With DFT (LDA), we obtain for AlB (R-3m, #166) (at the lattice parameters of MgB) a density of states within about 0.2 eV of the Fermi energy of 0.217 states/eV per atom and a ⟨v_F⟩ of 12.40 10⁵ m/s.